Task: estimate the r²SCAN+rVV10 result for rocksalt MgO with 8 Mg replaced by Sr in a supercell of 16 formula units (disorder modeled by one quasirandom supercell at zero stress) (remark: not checked against measurements).
Answer: energy relative to 0.5 rock-salt MgO + 0.5 rock-salt SrO 428.5 meV per formula unit